Computed values

formula & system & theory & Al-H distance in the transition state (breaking bond) [Å] & magnitude of the transition state's imaginary frequency (rigid slab) [cm-1] & net Bader charge on the adsorbate in the transition state [e] & zero-point correction to the forward barrier [eV] \\
\hline
reaction AlH2(Me-amd)* → AlH(Me-amd)* + H* on Al/Ni-terminated NiAl(110) & Me-amd: N,N'-dimethylacetamidinate & rev-vdW-DF2 & 2.33 & 292 & 0.40 & -0.04 \\